| Crystal | System | Functional | Remark | ΔE‡ for a one-step displacement of the whole domain wall, per wall area [mJ/m²] |
|---|---|---|---|---|
| the 180° domain wall on (21-30) in wurtzite BN | an IDB* with a kink every 2½ cells, whose step moves those kinks, at +4% biaxial strain across the polar axis | DFT (PBEsol) | not checked against measurements; the path didn't fully converge | 578.1 |
| the 180° domain wall on (100) in tetragonal KNbO3 | at -1% biaxial strain across the polar axis | DFT (PBEsol) | not checked against measurements; the path didn't fully converge | 88.2 |
| 180° (100) domain wall of tetragonal PbTiO<sub>3</sub> | - | HSE06 on r²SCAN+rVV10 geometries | not checked against measurements; may not be converged with the cell's length | 169.6 |